First-principles data

Ge3Si5 in Cmm2, at 6 GPa | GGA-PBE | a 7.709 Å | b lattice parameter 7.720 Å | unit-cell parameter c 5.454 Å | ρ 3.666 g/cm^3 | ⟨dNN⟩ 2.347 Å | shortest Ge nearest-neighbour distance 2.372 Å
Ga1 In3 Se2 Te2 in P3m1, under uniaxial strain of +0.5% in the [1-100] direction | PBE+D3(BJ) | a 4.118 Å | unit-cell parameter c 16.87 Å | ρ 5.561 g/cm^3 | ⟨dNN⟩ 2.678 Å | shortest Ga nearest-neighbour distance 2.606 Å | d_max from Ga to its first coordination shell 2.694 Å
Hf1 N3 Zr2 in P-6m2, +0.5% equibiaxial strain in (0001) | GGA-PBEsol | a 3.163 Å | unit-cell parameter c 16.23 Å | ρ 9.514 g/cm^3 | ⟨dNN⟩ 2.269 Å | shortest Hf nearest-neighbour distance 2.263 Å | d_max from Hf to its first coordination shell 2.266 Å
PbSb2O6 in P-31m, at 1.5 GPa | GGA-PBE | a 5.368 Å | unit-cell parameter c 5.405 Å | ρ 6.729 g/cm^3 | ⟨dNN⟩ 2.082 Å | shortest O nearest-neighbour distance 2.021 Å | d_max from O to its first coordination shell 2.021 Å [observed: PbSb2O6 (PbSb2O6 type, P-31m) at ambient pressure: a = 5.3, c = 5.37 Å]